Computed values

According to DFT-r2SCAN, V$_{3}$Ge$_{5}$As (C2, No. 5) has a formation energy of -0.1 eV atom⁻¹.

According to DFT-HSE06, LaY$_{2}$In$_{3}$O$_{9}$ (Pnma, No. 62) has a formation energy of -2.6 eV atom⁻¹.

According to HSEsol, Sm3BiO6 (Ia-3) has a formation energy of -3.0 eV atom⁻¹.

According to DFT (LDA), Sr$_{2}$Pt$_{5}$B$_{2}$ (P4/mmm, No. 123) has a formation energy of -0.6 eV atom⁻¹.

According to DFT-r2SCAN, Tm3Sc2Ru2 (C2/c) has a formation energy of -0.4 eV atom⁻¹.

According to r2SCAN+U, AuVO3 (Pnna) has a formation energy of -1.6 eV atom⁻¹.

At the r2SCAN+U level, LiMgCr$_{3}$VO$_{8}$ (R3m, No. 160) shows a formation energy of -2.5 eV atom⁻¹.

According to r2SCAN+rVV10, LiAlS2 (R-3m) has a formation energy of -1.4 eV atom⁻¹.

At the r2SCAN+D4 level, Bi$_{2}$Ge$_{3}$Se$_{6}$ (R3m, No. 160) shows a formation energy of -0.3 eV atom⁻¹.

At the r2SCAN+rVV10 level, Pb15GdPS15 (I4mm) shows a formation energy of -0.8 eV atom⁻¹.

According to r2SCAN+U, FeInGaO4 (P2/m) has a formation energy of -1.9 eV atom⁻¹.

At the DFT-r2SCAN level, Ni$_{3}$In$_{2}$Si$_{2}$ (P2$_{1}$/m, No. 11) shows a formation energy of -0.3 eV atom⁻¹.